r²SCAN+U run on quadruple perovskite GdCu3Fe4O12 finished: largest atomic moment = 6.93 μB, magnetisation = 0.00 T, lead of parallel spins over the best other order = -161 meV per magnetic atom
r²SCAN+U run on vanadium sesquioxide [C2/c] finished: largest atomic moment = 1.46 μB, magnetisation = 0.00 T, lead of parallel spins over the best other order = -21.6 meV per magnetic atom; vs measured: ordered moment 1.2 μB (monoclinic, for V, neutron diffraction)
DFT (r2SCAN) run on Fe3Ni12Ge [P4/mmm] (remark: the magnetic order is undecided) finished: largest atomic moment = 3.22 μB, magnetisation = 1.13 T, size of the spin polarisation at Fermi level = 54 %, lead of parallel spins over the best other order = 3 meV per magnetic atom
DFT (r2SCAN) run on CrAl3 [I4/mmm] finished: largest atomic moment = 2.74 μB, magnetisation = 0.00 T, size of the spin polarisation at Fermi level = 0.00 %, lead of parallel spins over the best other order = -198 meV per magnetic atom
r²SCAN+rVV10 run on CdMnTe2 [R3m] finished: largest atomic moment = 4.37 μB, magnetisation = 0.00 T, lead of parallel spins over the best other order = -54 meV per magnetic atom
r²SCAN+U run on LaFe3(BO3)4 [R32] finished: largest atomic moment = 4.03 μB, magnetisation = 0.00 T, lead of parallel spins over the best other order = -18 meV per magnetic atom
DFT (r2SCAN) run on Co3Pt5 [Cmmm] finished: largest atomic moment = 2.24 μB, magnetisation = 0.85 T, size of the spin polarisation at Fermi level = 42 %, lead of parallel spins over the best other order = 11 meV per magnetic atom
DFT (r2SCAN) run on Ba3PdIn2 [Pnma] finished: largest atomic moment = 0.11 μB, magnetisation = 0.00 T, size of the spin polarisation at Fermi level = 0.00 %
r²SCAN+U run on CaFeAs2O7 [P21/c] finished: largest atomic moment = 3.38 μB, magnetisation = 0.00 T, lead of parallel spins over the best other order = -3 meV per magnetic atom
DFT (r2SCAN) run on La12Co6Al [Im-3] (remark: the magnetic order is undecided) finished: largest atomic moment = 0.99 μB, magnetisation = 0.02 T, size of the spin polarisation at Fermi level = 8 %, lead of parallel spins over the best other order = -17 meV per magnetic atom
DFT (r2SCAN) run on Mn3Co4Al [Im-3m] finished: largest atomic moment = 2.97 μB, magnetisation = 1.54 T, size of the spin polarisation at Fermi level = 88 %, lead of parallel spins over the best other order = 64 meV per magnetic atom
DFT (r2SCAN) run on β-VTeO4 [P21/c] (remark: the magnetic order is undecided) finished: largest atomic moment = 0.69 μB, magnetisation = 0.14 T, lead of parallel spins over the best other order = 0.0 meV per magnetic atom